At the r²SCAN+rVV10 level, a R-3m Y2C(10-14)/P21 HfZrO4(001) [ferroelectric hafnia (100)] stack (remark: this method failed a lab check: work of separation) shows a work of separation of 2.31 J/m². According to r²SCAN+rVV10, an Amm2 BaTiO3(100)/P63/mmc WSe2(0001) stack has a work of separation of 0.507 J/m² and a shortest distance across of 2.97 Å. At the r²SCAN+rVV10 level, a P21/m HfSe3(001)/Pnma Sn2S3(101) stack shows a work of separation of 0.150 J/m², a shortest distance across of 3.61 Å and an interface dipole of -0.0740 eV. According to r²SCAN+rVV10, an I-42m Ag2ZnSnS4(001)/P4/nmm WO3(001) stack has a work of separation of 0.350 J/m², a shortest distance across of 2.29 Å and an interface dipole of -1.33 eV. According to r²SCAN+rVV10, Au(001) on LiF(001) (rock salt structure) (remark: this method failed a lab check: a work of adhesion's change between two substrates) has a work of separation of 0.410 J/m², a work of adhesion (at most twice the metal's surface energy) of 0.412 J/m² and a contact angle of 135 degrees. According to r²SCAN+rVV10, a Fm-3m Au(110)/P21/c As2S3(010) stack (remark: this method failed a lab check: work of separation) has a work of separation of 0.803 J/m². According to r²SCAN+rVV10, a Fm-3m Na2O(110)/P42/mnm SnO2(100) stack, coincidence cell 3 has a work of separation of 1.37 J/m², a shortest distance across of 1.96 Å and an interface dipole of -2.74 eV. According to r²SCAN+rVV10, a Pnnm In4Se3(010)/I-4 ZnAl2Te4(100) stack, coincidence cell 2 has a work of separation of 0.569 J/m², a shortest distance across of 2.45 Å and an interface dipole of -0.339 eV. At the r²SCAN+rVV10 level, I4/mmm TiAl3(101) on R-3m B(11-20) (remark: this method failed a lab check: work of separation) shows a work of separation of 3.44 J/m². At the r²SCAN+rVV10 level, an I41/amd GdVO4(110)/I4/mmm Ba2HfS4(001) stack shows a work of separation of 0.801 J/m², a shortest distance across of 2.65 Å and an interface dipole of 1.33 eV. According to r²SCAN+rVV10, a P42/mnm SnO2(100)/Fm-3m SrF2(110) stack has a work of separation of 0.707 J/m², a shortest distance across of 2.02 Å and an interface dipole of 2.17 eV. According to r²SCAN+rVV10, a R-3m MgCN2(01-12)/Pnma SrCaSn(001) stack, coincidence cell 3 has a work of separation of 0.582 J/m², a shortest distance across of 2.69 Å and an interface dipole of -0.186 eV. According to r²SCAN+rVV10, P63/mmc Hf(0001) on Pmc21 AlInN2(110) [wurtzite (10-10)], fit 2 (remark: this method failed a lab check: work of separation) has a work of separation of 3.69 J/m². At the r²SCAN+rVV10 level, an Im-3m Na(110)/P63/mmc WS2(0001) stack (remark: this method failed a lab check: work of separation) shows a work of separation of 0.592 J/m². At the r²SCAN+rVV10 level, Fd-3m MgAl2O4(110) on F-43m CdTe(110) shows a work of separation of 0.482 J/m², a shortest distance across of 2.20 Å and an interface dipole of -0.127 eV. According to r²SCAN+rVV10, a P63/mmc Zr(10-11)/F-43m ScNiSb(100) stack (remark: this method failed a lab check: work of separation) has a work of separation of 2.83 J/m². At the r²SCAN+rVV10 level, an I4/mmm NbGa3(101)/P2/c ScTaO4(010) stack (remark: this method failed a lab check: work of separation) shows a work of separation of 0.964 J/m². According to r²SCAN+rVV10, a Fd-3m MgIn2S4(100)/I41/amd In2S3(001) stack has a work of separation of 0.359 J/m², a shortest distance across of 2.61 Å and an interface dipole of 0.235 eV. At the r²SCAN+rVV10 level, a Pm-3m LaSn3(100)/Pnma GeSe(100) stack (remark: this method failed a lab check: work of separation) shows a work of separation of 0.844 J/m². According to r²SCAN+rVV10, F-43m BAs(110) on Fm-3m CdF2(111) has a work of separation of 1.45 J/m², a shortest distance across of 1.45 Å and an interface dipole of 0.421 eV. At the r²SCAN+rVV10 level, a F-43m CuCl(110)/P63/mmc BN(0001) stack, coincidence cell 2 shows a work of separation of 0.226 J/m², a shortest distance across of 3.25 Å and an interface dipole of 0.0774 eV. At the r²SCAN+rVV10 level, a Fe(110)/bixbyite-structured Sc2O3(110) stack (remark: this method failed a lab check: a work of adhesion's change between two substrates) shows a work of separation of 1.49 J/m², a work of adhesion (at most twice the metal's surface energy) of 1.49 J/m² and a contact angle of 118 degrees. At the r²SCAN+rVV10 level, a Fm-3m TiN(100)/Im-3m W(110) stack, coincidence cell 3 shows a work of separation of 2.69 J/m², a shortest distance across of 2.16 Å and a contact potential of -2.09 eV. According to r²SCAN+rVV10, Cmc21 Cs2S3(010) on P2/c ScTaO4(110) has a work of separation of 0.517 J/m², a shortest distance across of 2.66 Å and an interface dipole of -2.06 eV.